Computed values

Calculations on gaseous MoF4(OH)⁻ (triplet, anion of: tetrafluoro(hydroxo)molybdenum) with ωB97X-D3(BJ) yield a shortest distance from the central molybdenum atom to a ligand fluorine atom of 1.886 Å, a longest Mo–F distance from the central atom to a ligand of 2.008 Å, a Mo–O distance of 1.886 Å, a smallest F–Mo–F bond angle of 90 deg, a largest angle subtended at Mo by two F atoms of 178 deg and a θ_min(F–Mo–O) of 84 deg. Calculations on gaseous MoF3Cl3⁻ (doublet, anion of: trichlorotrifluoromolybdenum) with ωB97X-D3(BJ) yield a shortest distance from the central molybdenum atom to a ligand fluorine atom of 1.834 Å, a longest Mo–F distance from the central atom to a ligand of 1.889 Å, a distance from central Mo to ligand Cl of 2.343 Å, a smallest Cl–Mo–Cl bond angle of 91 deg, a largest angle subtended at Mo by two Cl atoms of 178 deg and a θ_min(Cl–Mo–F) of 89 deg. Calculations on gaseous MoF5(NH2)⁺ (doublet, cation of: amidopentafluoromolybdenum) with ωB97X-D3(BJ) yield a shortest distance from the central molybdenum atom to a ligand fluorine atom of 1.767 Å, a longest Mo–F distance from the central atom to a ligand of 1.793 Å, a Mo–N distance of 2.227 Å, a smallest F–Mo–F bond angle of 88 deg, a largest angle subtended at Mo by two F atoms of 162 deg and a θ_min(F–Mo–N) of 81 deg.